crystal; space group; case; functional; remark; top optical phonon [cm⁻¹]
cubic NiCu₂Al; F4̄3m; at 6 GPa; rVV10; without LO-TO splitting; 317
Cs₂SnI₆ double perovskite; -; -; GGA-PBEsol; without LO-TO splitting; 158